DFT results

## aqueous [Co(C3H4N2)2(H2O)4]³⁺, octahedral, singlet, ligand bound by 2 ring N, protonated at ring N ×2; ligand, in any protonation state: imidazole
B3LYP-D4/C-PCM with no outer waters results
Co–N(ring) bond length: 1.898 Å
shortest cobalt–water bond length: 1.929 Å
length of the longest cobalt–water bond: 1.966 Å